Simulation summary

Formula, Symmetry, Functional, Remark, Calculated density [g/cm³]
HfZrCoCu, "Amm2, no. 38", r2SCAN meta-GGA, elastically unstable, 9.76